Calculated properties

Task: estimate the HSE06-D3(BJ)//r2SCAN+rVV10 with a CCSD(T) cluster correction result for the etch step (*O)2SiF2 + ClF3(g) → (*O)SiF3 + *OClF2 (ClF3 breaking the Si-O back bond; once the site has reacted with 1 HF) on amorphous SiO2 with 4.1 F per nm² (at the Si that starts bonded to F at 1.56, F at 1.57, O at 1.60 and O at 1.60 Å, whose 1.60 Å bond breaks, 1.45 nm² cell) (remark: not checked against measurements; one patch of a glass that a learned potential made; one site of one small amorphous model; the surface is metastable, as it has a lower form).
Answer: adsorption energy ΔE_ads of the unreacted species (more negative = more strongly bound) -0.30 eV and reaction energy from separated reactants to product -0.34 eV

Task: estimate the ωB97M-V//r2SCAN+rVV10 result for the ligand transfer F* + BCl3 → Cl* + BFCl2, which hands Cl to a top Al atom (originally bonded to 2 O and 2 F; already with 1 Cl in place of as many F) on fluorinated α-Al2O3(0001), θ(F) = 10.2 nm⁻² (surface unit cell of 1.37 nm²) (remark: not checked against measurements; the starting surface has a lower form).
Answer: adsorption energy E_ads prior to reaction, with negative values for exothermic adsorption -0.52 eV, overall reaction energy, separated reactants to separated products 0.62 eV, energy change from the separated reactants to the products as adsorbed, desorption not included 0.27 eV and energy to desorb the gaseous product 0.34 eV

Task: estimate the RPBE//r2SCAN+rVV10 result for the reaction N-H* + Ta(NtBu)(NEt2)3 → N-Ta(NHtBu)(NEt2)3* (addition across a double bond) on β-Si3N4(0001) slab with 6.0 NH2 and 6.0 NH surface sites per nm² (1.50 nm² surface cell) (remark: not checked against measurements).
Answer: binding energy of the reactant to the surface (negative if bound) 0.61 eV, reaction energy relative to the separated reactants 3.25 eV and reaction energy from the separated reactants to the product, at the best site found 2.57 eV

Task: estimate the ωB97M-V//r2SCAN+rVV10 result for the ligand transfer F* + Zn(C2H5)2 → C2H5* + ZnF(C2H5), which hands C2H5 to the added Zr atom (originally bonded to 6 F) on β-ZrF4(100) with one additional formula unit of ZrF4 (surface unit cell of 1.54 nm²) (remark: not checked against measurements).
Answer: adsorption energy E_ads prior to reaction, with negative values for exothermic adsorption -0.72 eV, energy change from the separated reactants to the products as adsorbed, desorption not included -0.73 eV and overall reaction energy for the lowest-energy surface structure found, separated reactants to separated products 0.82 eV

Task: estimate the HSE06-D3(BJ)//r2SCAN+rVV10 with a ωB97M-V cluster correction result for the etch step (*Si)(*SiH)SiCl2 + HCl(g) → (*Si)SiCl3 + *SiH2 (HCl breaking the Si-Si chain bond; once the site has reacted with 1 HCl) on Si(110):H (1 H per top Si) (1.25 nm² supercell) (remark: not checked against measurements).
Answer: adsorption energy ΔE_ads of the unreacted species (more negative = more strongly bound) -0.22 eV

Task: estimate the r2SCAN+rVV10 result for the reaction Ge-H* + Si2Cl6 → Ge-Cl* + SiH(SiCl3)Cl2 (ligand's swap with surface hydrogen; SiCl3 = trichlorosilyl) on H-terminated Ge(100)-(2×1) with one H per dimer atom (surface cell area 1.28 nm²) (remark: not checked against measurements).
Answer: E_ads of the unreacted molecule (negative = bound) -0.50 eV, reaction energy ΔE, separated reactants → separated products 0.17 eV, E_rxn with the gaseous product still adsorbed, relative to the separated reactants -0.32 eV and desorption energy of the volatile product 0.49 eV

Task: estimate the RPBE//r2SCAN+rVV10 result for the reaction N2H4 → NHNH2* + H* (dissociative adsorption) on bare Cu(110) (1.08 nm² cell) (remark: not checked against measurements).
Answer: E_ads of the unreacted molecule (negative = bound) -0.46 eV, reaction energy relative to the separated reactants 0.13 eV and reaction energy at the most stable site found, from separated reactants to product -0.01 eV

Task: estimate the r2SCAN+rVV10 result for the etch step NF3(g) → 2 F (each on 1 Hf) + NF (on 1 O), with the surface's Hf-O parted (NF3 breaking its N-F bond) on clean amorphous HfO2 surface (surface unit cell of 1.19 nm²) (remark: not checked against measurements; one patch of a glass that a learned potential made).
Answer: adsorption energy E_ads prior to reaction, with negative values for exothermic adsorption -0.60 eV and reaction energy from the separated reactants to the product -5.05 eV

Task: estimate the r2SCAN+rVV10 result for the reaction In(CH3)3(g) → In(CH3)2* + CH3* (dissociative adsorption; In(CH3)2 goes to the As atom and CH3 to the Ga atom) at two top atoms that face each other across a trough (bare Ga and bare As) on clean GaAs(110) (1.35 nm² cell) (remark: not checked against measurements).
Answer: E_ads of the unreacted molecule (negative = bound) -1.16 eV and reaction energy relative to the separated reactants -1.51 eV

Task: estimate the HSE06-D3(BJ)//r2SCAN+rVV10 result for the ligand transfer F* + HI → I* + HF, which hands I to a top Li atom (originally bonded to 5 F) on LiF (100) surface (surface unit cell of 1.18 nm²) (remark: not checked against measurements).
Answer: adsorption energy E_ads prior to reaction, with negative values for exothermic adsorption -0.38 eV

Task: estimate the RPBE//r2SCAN+rVV10 result for the etch step *GaF + HF(g) → *GaF-F + H (on 1 O), where F is shared with In (HF splitting its H-F bond; once the site has reacted with 1 HF) on bare a-InGaZnO4 (at a site with one Ga that starts bonded to O at 1.87, O at 1.89, O at 1.90, O at 1.94 and F at 2.20 Å, 1.16 nm² cell) (remark: not checked against measurements; one patch of a glass that a learned potential made; the reference surface relaxed to a lower form).
Answer: adsorption energy ΔE_ads of the unreacted species (more negative = more strongly bound) -0.36 eV

Task: estimate the RPBE//r2SCAN+rVV10 result for the reaction O-Zr(C5H5)(NMe2)2* + H2O → O-Zr(C5H5)(NMe2)(OH)* + HNMe2 (co-reactant's ligand exchange; following O-H* + ZrCp(NMe2)3 → O-Zr(C5H5)(NMe2)2* + HNMe2; the grafted Zr is bonded to two O and one OH of the surface) on hydroxylated monoclinic ZrO2(001), with 7.5 bridging OH per nm² (1.07 nm² surface cell) (remark: not checked against measurements).
Answer: binding energy of the reactant to the surface (negative if bound) -0.19 eV, overall reaction energy ΔE (isolated reactants → isolated products) -1.44 eV, E(separated products) − E(separated reactants) at the best site found -2.01 eV, net energy change for adsorption plus surface reaction, starting from separated reactants and excluding product desorption -0.62 eV and energy of desorption of the volatile reaction product -0.82 eV